With DFT-HSE06, we obtain for Ga2AlN2P (Cm) an average volume per atom of 14 A^3/atom.

Calculations on Cl2HLa (R3m, rhombohedral) with TASK yield an electron effective mass of 4.43 m₀.